Computed values

MoW₂N₃ (P3m1, #156), under biaxial strain of -1% in the (0001) plane by GGA-PBE (remark: doubtful) → energy relative to the unstrained structure 3.382 meV/atom
ordered W₀.₅Mo₀.₅O₃, 2D sheet, biaxial strain ε∥ = +1% by GGA-PBE → energy relative to the unstrained structure 2.830 meV/atom, mean in-plane 2D stress (positive = tensile) 2.859 N/m
NbYO₄ (I4̄m2, #119), -1% [110] uniaxial strain by MACE-MPA-0 (machine-learned potential) → energy relative to the unstrained structure 0.430 meV/atom, uniaxial tensile stress (negative in compression) -0.892 GPa
SnHfSi₂O₈ (Pm, #6), under biaxial strain of +3% in the (001) plane by CHGNet 0.3.0+D3(BJ) (machine-learned potential) → energy relative to the unstrained structure 15.30 meV/atom, mean biaxial stress (tension positive) 8.294 GPa
TiHf₂C₃ (P2/m, #10), under biaxial strain of -3.6% in the (001) plane by WC (remark: doubtful: it includes the strain energy of another functional's geometry) → energy relative to the unstrained structure 57.16 meV/atom
CoZrH₃ (Cmcm, #63), under biaxial strain of +1.5% in the (001) plane by MACE-MPA-0 (machine-learned potential) → energy relative to the unstrained structure 3.037 meV/atom, mean biaxial stress (tension positive) 4.065 GPa
ordered Sn₀.₁Si₀.₄Ge₀.₅ (R3m, #160), under biaxial strain of +2% in the (0001) plane by MACE-MPA-0 (machine-learned potential) → energy relative to the unstrained structure 7.379 meV/atom, mean biaxial stress (tension positive) 2.474 GPa
spinel Ga₂ZnO₄ (Fd3̄m, #227), +3.6% [111] uniaxial strain, lateral dimensions fixed by GGA-PBEsol → energy relative to the unstrained structure 13.01 meV/atom, uniaxial tensile stress (negative in compression) 11.30 GPa
Al₈CuRh₂Co (Cmmm, #65), under biaxial strain of -1% in the (100) plane by CHGNet 0.3.0 (machine-learned potential) → energy relative to the unstrained structure 1.390 meV/atom, mean biaxial stress (tension positive) -1.355 GPa
C, 2D sheet, uniaxial strain of -1% in the sheet plane, transverse to the shortest primitive vector by GGA-PBEsol → energy relative to the unstrained structure 3.429 meV/atom, 2D uniaxial stress σ (positive in tension) -3.545 N/m
MnMoWB₂ (Cmmm, #65), under biaxial strain of -1.5% in the (001) plane by PET-OMat-S (machine-learned potential) → energy relative to the unstrained structure 5.172 meV/atom, mean biaxial stress (tension positive) -5.255 GPa
Zn₁₇Y₂ (R3̄m, #166), +2.4% [0001] uniaxial strain by PET-OMat-S (machine-learned potential) → energy relative to the unstrained structure 3.431 meV/atom, uniaxial tensile stress (negative in compression) 2.763 GPa
ordered Ga₀.₅Al₀.₅P₀.₂₅As₀.₇₅ (Cm, #8), +1% [100] uniaxial strain by GFN1-xTB (tight binding) → energy relative to the unstrained structure 0.680 meV/atom, uniaxial tensile stress (negative in compression) 0.959 GPa
ordered Ge₀.₇₅Si₀.₂₅ (P4̄m2, #115), +2% [001] uniaxial strain, lateral dimensions fixed by GGA-PBEsol → energy relative to the unstrained structure 3.315 meV/atom, uniaxial tensile stress (negative in compression) 2.480 GPa
Al₂O₃ (R3̄, #148), (0001) plane strained biaxially by +1.6%, remaining dimensions unchanged by rigid-ion Morse (force field) → energy relative to the unstrained structure 9.229 meV/atom, mean biaxial stress (tension positive) 10.32 GPa
ordered In₀.₇₅Al₀.₂₅As (R3m, #160), under biaxial strain of -1.5% in the (0001) plane by GGA-PBE → energy relative to the unstrained structure 4.586 meV/atom, mean biaxial stress (tension positive) -1.780 GPa
Pb3Zr2TiO9 (Pm), -1.6% biaxial strain in the (010) plane by GGA-PBEsol → energy relative to the unstrained structure 5.355 meV/atom, mean biaxial stress (tension positive) -3.955 GPa
ordered Sn₀.₅Ge₀.₅S (Cm, #8), under biaxial strain of -1.5% in the (001) plane by DFT-LDA → energy relative to the unstrained structure 2.588 meV/atom, mean biaxial stress (tension positive) -1.256 GPa
PbSn₃Ge₄Si₄ (Cm, #8), +1% [010] uniaxial strain, lateral dimensions fixed by GFN1-xTB (tight binding) → energy relative to the unstrained structure 0.832 meV/atom, uniaxial tensile stress (negative in compression) 0.954 GPa
WMoN2 (P63/mmc), -1.5% biaxial strain in the (0001) plane by PET-MAD-S 1.6 (machine-learned potential) → energy relative to the unstrained structure 9.039 meV/atom, mean biaxial stress (tension positive) -9.872 GPa
ZnSiN2 (P3m1), +1% uniaxial strain along [0001], other dimensions held by GGA-PBEsol → energy relative to the unstrained structure 1.213 meV/atom, uniaxial tensile stress (negative in compression) 3.871 GPa
BiSbSeTe₂ (C2/m, #12), under biaxial strain of +0.8% in the (100) plane by r²SCAN+D3(BJ) → energy relative to the unstrained structure 0.986 meV/atom, mean biaxial stress (tension positive) 0.624 GPa
In2Ga3As5 (R3m), +1.5% biaxial strain in the (0001) plane by PET-MAD-S 1.6+D3(BJ) (machine-learned potential) → energy relative to the unstrained structure 4.293 meV/atom, mean biaxial stress (tension positive) 1.839 GPa
ordered Ge₀.₃Si₀.₇ (Imm2, #44), (001) plane strained biaxially by +1.6%, remaining dimensions unchanged by PET-MAD-S 1.6 (machine-learned potential) → energy relative to the unstrained structure 6.092 meV/atom, mean biaxial stress (tension positive) 2.822 GPa
ordered Ta₀.₅Nb₀.₅N (P6̄m2, #187), under biaxial strain of +2% in the (0001) plane by PET-OMAD-S (machine-learned potential) → energy relative to the unstrained structure 14.32 meV/atom, mean biaxial stress (tension positive) 10.60 GPa
rock-salt ScN, +3% [001] uniaxial strain by RPBE → energy relative to the unstrained structure 8.821 meV/atom, uniaxial tensile stress (negative in compression) 7.688 GPa
InGaSeTe (Ima2), -0.75% biaxial strain in the (001) plane by GGA-PBE → energy relative to the unstrained structure 0.558 meV/atom, mean biaxial stress (tension positive) -0.367 GPa
ordered CdS₀.₈Se₀.₂ (Imm2, #44), -2.4% [001] uniaxial strain by Stillinger-Weber (force field) → energy relative to the unstrained structure 3.929 meV/atom, uniaxial tensile stress (negative in compression) -2.025 GPa
gamma-Si3N4 (Fd-3m), -0.75% biaxial strain in the (001) plane by MACE-MPA-0 (machine-learned potential) → energy relative to the unstrained structure 1.973 meV/atom, mean biaxial stress (tension positive) -4.980 GPa
CuLi₂NaO₂ (I4mm, #107), under biaxial strain of -1.5% in the (001) plane by SevenNet-l3i5 (machine-learned potential) → energy relative to the unstrained structure 1.622 meV/atom, mean biaxial stress (tension positive) -1.452 GPa
PbHgBa (C2/m, #12), (001) plane strained biaxially by +4.5%, remaining dimensions unchanged by SevenNet-0 (machine-learned potential) → energy relative to the unstrained structure 22.08 meV/atom, mean biaxial stress (tension positive) 1.971 GPa
ordered Hf₀.₂₅Zr₀.₅Ti₀.₂₅O₂ (I4̄, #82), under biaxial strain of +2% in the (001) plane by MACE-MPA-0+D3(BJ) (machine-learned potential) → energy relative to the unstrained structure 13.47 meV/atom, mean biaxial stress (tension positive) 9.453 GPa